Calculations on orthorhombic Tl2Ga2SeTe3 (space group Fmm2) (+1.5% uniaxial strain parallel to [100]) with GLLB-SC yield a calculated lowest direct band-gap energy E_dir of 0.813 eV.

Calculations on triclinic Li4AlGa3O8 (space group P1) (under biaxial strain of -2.4% in the (001) plane) with HSE06@PBE yield a calculated lowest direct band-gap energy E_dir of 5.501 eV.

Calculations on cesium silver indium chloride double perovskite (space group Fm-3m) with revPBE+D3(BJ) yield a calculated lowest direct band-gap energy E_dir of 1.029 eV.

Calculations on pyrite-type CdS2 with DFT-LDA yield a calculated lowest direct band-gap energy E_dir of 1.301 eV.